H2O + Si(OH)(GeH3)(SiH3)2 → Si(OH)2(GeH3)(SiH3) + SiH4 (in water) (un-ionized molecules at 1 M in pure water, without explicit solvation) was studied in ωB97M-V/C-PCM//B3LYP-D4 (remark: checked against only a few measurements), where its Gibbs energy of reaction at 25 °C equals -105.8 kJ/mol.

Within LC-ωPBE-D3(BJ)/SMD//B3LYP-D4, HF + GaCl2(SbH2)(H2O) → GaFCl2(H2O) + SbH3 (in water) (un-ionized molecules at 1 M in pure water, without explicit solvation) (remark: checked against only a few measurements; the continuum hydrates HF too weakly) is found to have a Gibbs energy of reaction at 25 °C of -28.0 kJ/mol.

Within r²SCAN-D4/SMD//B3LYP-D4, H3PO4 + Te(GeH3)(GeH2OH) → P(O)(OH)2(OGeH2OH) + TeH(GeH3) (in water) (un-ionized molecules at 1 M in pure water, without explicit solvation) (remark: checked against only a few measurements) is found to have a Gibbs energy of reaction at 25 °C of 15.0 kJ/mol.

Within LC-ωPBE-D3(BJ)/SMD//B3LYP-D4, HF + SiH2(OH)(OSiH3) → SiH2F(OH) + SiH3(OH) (in water) (un-ionized molecules at 1 M in pure water, without explicit solvation) (remark: checked against only a few measurements; the continuum hydrates HF too weakly) is found to have a Gibbs energy of reaction at 25 °C of -26.2 kJ/mol.

Within DLPNO-CCSD(T)/CBS//B3LYP-D4 plus ωB97M-V/SMD solvation, the aqueous reaction H3PO4 + Ge(OH)3(NHGeH3) → P(O)(OH)2(OGe(OH)3) + GeH3(NH2) (undissociated molecules at 1 mol/L in pure water, no explicit solvent) (remark: checked against only a few measurements) is found to have a Gibbs energy of reaction at 25 °C of -6.6 kJ/mol.

Within DLPNO-CCSD(T)/CBS//B3LYP-D4 plus ωB97M-V/SMD solvation, CH3C(O)OOH + SiH2(OH)(PH2) → CH3COOH + SiH2(OH)(OPH2) (in water) (un-ionized molecules at 1 M in pure water, without explicit solvation) (remark: checked against only a few measurements) is found to have a Gibbs energy of reaction at 25 °C of -405.0 kJ/mol.

CH3C(O)OOH + SiF(SiH3)3 → CH3COOH + SiF(SiH3)2(OSiH3) (in water) (un-ionized molecules at 1 M in pure water, without explicit solvation) was studied in ωB97M-V/SMD//B3LYP-D4 (remark: checked against only a few measurements), where its Gibbs energy of reaction at 25 °C equals -521.2 kJ/mol and its electronic energy of reaction equals -528.0 kJ/mol.

Within ωB97M-V/C-PCM//B3LYP-D4, the reaction producing YCl3(H2O) plus Y(OH)3(H2O) from Y(OH)2(OYCl2(H2O))(H2O) and HCl in aqueous medium (un-ionized molecules at 1 M in pure water, without explicit solvation) (remark: checked against only a few measurements) is found to have a Gibbs energy of reaction at 25 °C of -8.9 kJ/mol.